Q: What does r2SCAN give for SnZrPb₂O₆ (Amm2, No. 38) (remark: doubtful: it includes the strain energy of another functional's geometry)?
A: The heat of formation is -2.18 eV/atom.